We ran PBEsol on r2SCAN geometries on nickel impurity atoms dissolved in W (#223) (remark: the same calculation in r2SCAN missed its lab check on differences between solutes) and found that its equilibrium activation energy of diffusion by vacancies, from its most stable site is 6.51 eV. When HN(CH₃)₂ on θ-CuAl₂(101), Al/Cu termination is calculated with rev-vdW-DF2 (remark: this method missed its lab check), the adsorption energy (negative if bound) is -1.13 eV and the formation energy (against CH4(g), NH3(g) and H2(g)) is 0.76 eV. When a C atom (in C2H4; bonded to 2 H and C, and to Al of the surface; one of 2 alike) of the adsorbed product of the step Et* → CH2=CH2* + H* (earlier: Et is adsorbed alone) on clean Al(111) surface (adsorption density 0.91 nm⁻²) is calculated with PBEsol ΔSCF on r2SCAN+rVV10 geometries (remark: its lab check passed, but had no case like this; the product may have lower forms), the core-level C 1s binding energy (from the Fermi level, calibrated to one measured line) is 283.29 eV. We ran ωB97X-D3(BJ) on an intermediate of the gas-phase ligand exchange Ru(Me-amd)2(CO)2 + BCl3 → Ru(Me-amd)Cl(CO)2 + BCl2N(C(CH3)(NCH3))(CH3) (singlet, with both the old and the new bonds; Me-amd: N,N'-dimethylacetamidinate) and found that its entropy at 298 K and 1 bar relative to the separated reactants is -214.0 J/(mol K) and its total Hirshfeld charge on the first reactant's atoms is 0.32 e. When the point defect Nᵢ in ZrHfO₄ (#4) (ordered alloy) is calculated with r2SCAN with HSE06 band edges (remark: a lower state may be missing; a charge may not be stable; the host's gap may be too narrow), the transition level above valence band (+3/+2) is 1.37 eV, the transition level below conduction band (+3/+2) is 4.33 eV, the transition level above valence band (+2/+1) is 1.43 eV and the transition level below conduction band (+2/+1) is 4.28 eV. When monoclinic P21/c HfO₂ with 6.25% cation-site Ho doping and 1.56% of O sites vacant for charge compensation (zero stress, one Hf₃₀Ho₂O₆₃ special quasirandom structure (SQS)) is calculated with DFT (LDA) (remark: not checked against measurements), the energy relative to the polar Pca21 phase is -38.5 meV per formula unit. We ran CCSD(T)//ωB97X-D3(BJ) on the gas-phase dissociative ionization e⁻ + triaz → (CH3)2CHNNN⁺ + iPr + 2 e⁻ (parent molecule: the neutral radical of the 1,3-diisopropyltriazenido ligand) (remark: not checked against measurements) and found that its thermochemical threshold energy at 0 K is 10.07 eV. We ran ωB97M-V/SMD//B3LYP-D4 on the intermediate in the aqueous cleavage of the Si-H bond of Si(OSiH3)2(SiH3)-H (a cluster model of silicon's native oxide) by F⁻ with NH4⁺ (3 further explicit waters, etchant at 1 mol/L, its parts already together, associative path; at this point: adduct) and found that its Si-H Wiberg bond order (bond to the leaving group) is 0.86, its intrinsic atomic orbital charge on the central Si is 1.21 e, its intrinsic atomic orbital charge on the leaving H is -0.20 e and its Si-F Wiberg bond order (new bond) is 0.36. When SiH₂OC(CH₃)(CHC(CH₃)(O))* → SiH₂* + acac* on Pt(111) (acac: acetylacetonate) is calculated with harmonic transition-state theory on optB88-vdW//rev-vdW-DF2 (remark: the same calculation in rev-vdW-DF2 missed its lab check on barriers), the log10 of the forward rate constant in s⁻¹ (200 °C) is 6.5, the log10 of the forward rate constant in s⁻¹ (300 °C) is 7.9, the log10 of the forward rate constant in s⁻¹ (400 °C) is 8.9 and the log10 of the backward rate constant in s⁻¹ (300 °C, per site at unit coverages) is 12.1. We ran DFT-r2SCAN on diffusion of interstitial Cr in sinoite (Si₂N₂O) (path: the lowest for long-range travel along one line, charge +1) (remark: the supercell may bias an open shell's anisotropy; not checked against measurements) and found that its migration barrier at a hydrostatic volume change of -1.5% is 0.409 eV, its migration barrier at a hydrostatic volume change of +1.5% is 0.256 eV, its migration barrier at -2% biaxial strain in the (001) plane is 0.538 eV, its migration barrier at +2% biaxial strain in the (001) plane is 0.181 eV, its migration barrier at -1% strain under uniaxial stress along [100] is 0.331 eV and its migration barrier at +1% strain under uniaxial stress along [100] is 0.328 eV. When BP (F-43m) with 3.12% of the P atoms replaced by S (1.3×10²¹ cm⁻³) (neutral dopants in a periodic supercell, undoped r2SCAN lattice parameters, without SOC) is calculated with HSE06 on r2SCAN geometries (remark: this method missed its lab check), the calculated change in the band gap on doping (between the host-like band edges) is -0.026 eV. When SiClF₃ on Si-terminated HfSi(210) (b < c < a setting) is calculated with optB88-vdW//rev-vdW-DF2 (remark: the same calculation in rev-vdW-DF2 missed its lab check), the adsorption energy (negative if bound) is -0.53 eV and the formation energy (against HF(g), SiH4(g), HCl(g) and H2(g)) is -5.35 eV. We ran r2SCAN+rVV10 on the reaction Si-O + H2S → Si-SH + H-O of one molecule with one Si-O bond in FSG (SiOF) with 7 at.% F (modeled as Si₃₆F₈O₆₈) (at one 1.59 Å bond picked as typical, with the attacked Si bonded to 1 F and 3 O, and the leaving O to 2 Si at an angle of 153° to the bond) (remark: this method missed its lab check on reaction energies; the glass is a bond-switching model; the attacked bond doesn't fully break) and found that its free energy of reaction (each gas at 1 bar, 25 °C) is 1.94 eV, its free energy of reaction (each gas at 1 bar, 400 °C) is 2.56 eV and its free energy of reaction (each gas at 1 bar, 900 °C) is 3.34 eV. When gas-phase ligand exchange between NbI₅ and TiCl₄ to form NbClI₄ and TiCl₃I is calculated with ωB97X-D3(BJ), the reaction entropy at 298 K and 1 bar is 18.0 J/(mol K) and the zero-point contribution to the reaction enthalpy is 0.1 kJ/mol. When the cleavage by aqueous HF of the W–N bond in a WO₂(OH)-NHWO₂OH cluster modeling the oxidized surface of tungsten nitride (with 3 extra explicit water molecules and 1 M etchant, route where the new group first attaches to the metal) is calculated with ωB97M-V/SMD//B3LYP-D4 (remark: this method missed its lab check; in ωB97M-V/SMD it lies below a neighboring minimum, so is no barrier from that side; includes the metal's uptake of water; the metal may hold too few waters; forms with a further bridge, which can be much lower, were left out), the Gibbs energy of the second transition state relative to the separated reactants (W-N breaks and H transfer, 25 °C) is -30.9 kJ/mol. We ran DFT-r2SCAN on near-interface As vacancy in HfO₂/GaAs(110) (7.1 Å into the GaAs from interface 1, the upper (110) face of GaAs against HfO₂, site bonded to 4 Ga) (remark: one site in one model; the same calculation in HSE06 missed its lab check) and found that its effective correlation energy U (charge +2) is -0.34 eV, its effective correlation energy U (charge +1) is 0.98 eV and its effective correlation energy U (charge 0) is -0.11 eV.